Calculated properties

When a sheet of In5GaTeSe5 is calculated with r2SCAN meta-GGA, the a-axis lattice constant is 4.042 Å, the lattice constant b is 20.98 Å and the height difference Δz between the highest and lowest atoms is 5.580 Å.